Formula  Symmetry  System  Method  Remark  Result
borosilicate glass with four B to 15 Si (modelled as Si30B8O72)  -  one H2 molecule, at one cell's bottleneck, in a ring of 8 Si and 8 O atoms, centred 2.09 Å from the nearest atom of the undisturbed glass, closest contact H to O 2.41 Å  r2SCAN+rVV10  the glass is a bond-switching model  length of the hop over the barrier 6.3 Å; largest net move of an atom of the glass in the hop over the barrier 0.2 Å; barrier of that single hop from its shallower side (at coarser settings) 0.31 eV; barrier of that single hop from its deeper side (at coarser settings) 0.40 eV
gas-phase dissociative ionization e⁻ + MoO2(NMe2) → MoO(NMe2) + O⁺ + 2 e⁻  -  -  r2SCAN-D4//ωB97X-D3(BJ)  not checked against measurements  thermochemical threshold energy at 0 K 20.51 eV
hexagonal Ru (ruthenium metal)  P63/mmc  tensile loading in the [10-11] direction, uniaxial stress state  DFT (r2SCAN)  -  transverse strain (perpendicular to the load and to [-12-10], at 1% tensile strain) -0.3 %; transverse strain (perpendicular to the load and to [-12-10], at 2.5% tensile strain) -0.7 %; transverse strain (perpendicular to the load and to [-12-10], at 5% tensile strain) -1.4 %; transverse strain (perpendicular to the load and to [-12-10], at 7.5% tensile strain) -2.1 %; transverse strain (perpendicular to the load and to [-12-10], at 8.8% tensile strain) -2.7 %; transverse strain (perpendicular to the load and to [-12-10], at 10% tensile strain) -3.3 %
oxidation of the Ge–Ge bond in the germanium cluster model Ge(GeH3)3–GeH3 by peracetic acid in aqueous solution  -  one-step oxidation pathway at c_etchant = 1 M, model with 3 additional explicit H₂O  ωB97M-V/SMD//B3LYP-D4  this method missed its lab check  electronic energy of the reactant complex relative to the separated reactants -32.6 kJ/mol; electronic energy of the product complex relative to the separated reactants -384.7 kJ/mol
non-crystalline In–Ga–Zn oxide with [In]:[Ga]:[Zn] = 1:1:2  -  In atom (with a share of the trapped electrons; neighbours O at 2.10, 2.15 and 2.23 Å; nearest metal Zn at 2.78 Å; 1.76 Å from the defect) at an O vacancy (charge 0; the missing O was bonded to 1 In and 2 Zn; nearest metals In at 1.8 Å, Zn at 1.8 Å, Zn at 2.2 Å, Zn at 2.8 Å and In at 3.4 Å)  LAK ΔSCF on r2SCAN geometries  not checked against measurements; a learned potential made the glass  core-level In 3d binding-energy shift (relative to its element's mean in the defect-free film) -0.46 eV
wurtzite-type Ga0.75Sc0.25N with boron substituted on 2.08% of the cation sites  -  cell relaxed to zero stress, single Ga35Sc12BN48 SQS, all units switched together via the layered hexagonal phase  r2SCAN+rVV10  -  spontaneous polarization (half the charge switched along c) 121.4 μC/cm²; mean travel of the anions relative to the cations 1.194 Å; effective charge of an anion over its travel -3.01 e
4H-silicon carbide  -  substitutional Ir impurity at the Si site, 4H polytype, Si(h) site, q = +1, no phonon-carrier scattering, defect concentration 1×10²⁰ cm⁻³, directionally averaged  HSE06 (partly with r2SCAN force constants) + T-matrix and Boltzmann transport  the same calculation in r2SCAN missed its lab check on dopants that give free carriers; the defect's scattering is probably a little low; from a small supercell, whose images affect the defect strongly  lattice thermal conductivity at 300 K (free paths limited by boundaries to 20 nm) 26.4 W/(m K); lattice thermal conductivity at 300 K (free paths limited by boundaries to 100 nm) 57.2 W/(m K); lattice thermal conductivity at 300 K (free paths limited by boundaries to 1000 nm) 89.1 W/(m K)
(Lu, Ta)-codoped t-Hf0.5Zr0.5O2 (P42/nmc) with dopants on 12.5% and 12.5% of cation sites, respectively  -  σ = 0, single SQS configuration, Hf12Zr12Lu4Ta4O64  DFT (LDA)  the same calculation in r2SCAN+rVV10 missed its lab check  mean static permittivity (at fixed strain) 35.7; lowest principal static permittivity (at fixed strain) 24.0; middle principal static permittivity (at fixed strain) 40.3; highest principal static permittivity (at fixed strain) 42.8
the gas-phase reaction ZnEtCl → ZnHCl + C2H4  -  -  ωB97M(2)//PBE0-D3(BJ)  not checked against measurements  activation enthalpy at 298 K (one step) 219.6 kJ/mol
orthorhombic Cu3Ga8Lu3  Immm  r2SCAN-relaxed structure, a < b < c  hybrid DFT (HSE06)  -  ballistic conductance per area (across the (111) plane) 0.292 ×10¹⁵ S/m²
GaMe3/Mo(110) (bare surface)  -  molecular adsorbate, areal density 0.89 nm⁻²  RPA@PBEsol//r2SCAN+rVV10  not checked against measurements; at best metastable, as a reacted form is lower in r2SCAN+rVV10  adsorption energy (negative if bound) -1.44 eV
SiI3OCH(CH3)2 adsorbed on Si-terminated C49-TiSi2(021) (axes a < c < b)  -  -  r2SCAN+rVV10//rev-vdW-DF2  the same calculation in rev-vdW-DF2 missed its lab check  adsorption energy (negative if bound) -0.70 eV; formation energy (against CH4(g), H2O(g), SiH4(g), HI(g) and H2(g)) -1.42 eV
Si(001)-(2×1):H at an in-plane strain of +3.0%  -  neutral Sb atom on Si's site, surface cell area 2.51 nm²  r2SCAN+rVV10  this method missed its lab check  segregation energy from the ninth atomic layer to the top atomic layer (negative if favourable) 0.29 eV; segregation energy from the ninth atomic layer to the second atomic layer (negative if favourable) -0.11 eV; segregation energy from the ninth atomic layer to the third atomic layer (between the dimer rows) (negative if favourable) -0.14 eV; segregation energy from the ninth atomic layer to the third atomic layer (under a dimer row) (negative if favourable) 0.09 eV; segregation energy from the ninth atomic layer to the fourth atomic layer (between the dimer rows) (negative if favourable) -0.12 eV; segregation energy from the ninth atomic layer to the fourth atomic layer (under a dimer row) (negative if favourable) 0.09 eV
amorphous SiO2 with 4.1×10¹⁴ OH/cm²  -  hexafluoroacetylacetone (enol) adsorbed, A = 1.45 nm², P = 10 Pa  transition-state theory on ωB97M-V//r2SCAN+rVV10  not checked against measurements; one patch of a glass that a learned potential made; the slab has a lower form  log10 of the equilibrium fractional coverage by the intact molecule, ignoring reactions (250 °C) -6.4
F⁻ formation from gaseous CoF(CO) by electron-induced ion-pair dissociation, leaving Co(CO)⁺  -  -  CCSD(T)//ωB97X-D3(BJ)  not checked against measurements  thermochemical threshold energy at 0 K 9.16 eV
zb-Al0.75Sc0.25N:Zr with Zr on 12.5% of cation sites and compensating cation vacancies on 4.17%  -  σ = 0, single SQS configuration, Al28Sc12Zr6N48  DFT (PBEsol)  not checked against measurements  energy relative to the wurtzite phase 152.0 meV per formula unit
cubic zincblende Al0.83Sc0.17N having O on 6.25% of its anion sites and compensating vacancies on 2.08% of its cation sites  -  σ = 0, single SQS configuration, Al39Sc8N45O3  r2SCAN+rVV10  -  volume per cation site 21.96 Å³
gas-phase dissociative ionization e⁻ + SeMeBr → SeBr + CH3⁺ + 2 e⁻  -  -  CCSD(T)//ωB97X-D3(BJ)  not checked against measurements  thermochemical threshold energy at 0 K 12.35 eV
reaction SiH2SiH2* → 2 SiH2* on Co/Si-terminated CoSi(100) precovered with 12.8 Si per nm²  -  1.17 nm² surface supercell  harmonic transition-state theory on RPBE//rev-vdW-DF2  -  log10 of the backward rate constant in s⁻¹ (300 °C, per site at unit coverages) 4.2
Si  Fd-3m  V on Si's site at the 30° Shockley partial, Burgers vector 1/6⟨112⟩, line along ⟨110⟩, glide plane (111), core structure: glide set, with its core atoms paired along the line, one defect per 15.4 Å of line  DFT (r2SCAN)  not checked against measurements  transition level above the bulk valence band (0/-1, at the core) 0.54 eV; transition level above the bulk valence band (0/-1, in the bulk) 0.10 eV
amorphous In-Ga-Zn oxide (In:Ga:Zn = 5:1:3)  -  O atom (bonded to 1 In and 3 Zn; 3.93 Å from the defect) at an O vacancy (charge +2; the missing O was bonded to 4 In; nearest metals In at 2.2 Å, In at 2.4 Å, In at 2.4 Å, In at 2.4 Å and Zn at 3.6 Å)  DFT (r2SCAN)  such values missed their lab check; a learned potential made the glass; the sign means little, as η is near 1  quadrupole coupling C_Q of ¹⁷O 2.10 MHz; field-gradient asymmetry η 0.95
bare TiN(100) slab  -  TiCl4 adsorbed on a full inhibitor layer of bis(dimethylamino)dimethylsilane (bound by SiMe2(NMe2)2 → SiC4H12N* + C2H6N*; 1.1 per nm²), 1.78 nm² surface unit cell  r2SCAN+rVV10  not checked against measurements  molecular adsorption energy (negative if bound) -3.06 eV
non-crystalline In–Ga–Zn oxide with [In]:[Ga]:[Zn] = 2:1:2  -  In atom (bonded to 5 O and 1 H; to 6 O without the defect; 2.01 Å from the defect) at an O vacancy holding two H (charge +2; as one H on metal and a hydroxyl; the missing O was bonded to 2 In and 2 Zn; nearest metals In at 2.2 Å, In at 2.6 Å, Zn at 2.7 Å, Zn at 3.0 Å and In at 3.8 Å)  HSE06 on r2SCAN geometries  such values missed their lab check, which had only other elements; a learned potential made the glass; the structure isn't a minimum in HSE06  quadrupole coupling C_Q of ¹¹⁵In 208 MHz
interstitial hydrogen in amorphous InGaZnO4 quenched at 270 K/ps  -  average over sites, Fermi energy at the conduction band bottom, with respect to ½H2  HSE06 (relaxed in HSE06)  a learned potential made the glass; not checked against measurements  formation energy (charge +1) -0.66 eV; formation energy (charge -1, counting only the hydride at -1) 0.86 eV